| Compound | Method | Remark | Energy change on forming the dimer from two monomers, per dimer [eV] |
|---|---|---|---|
| gaseous InFI2 | HSE06-D3(BJ)//r2SCAN+rVV10 | only r2SCAN+rVV10 has a lab check's verdict | -1.91 |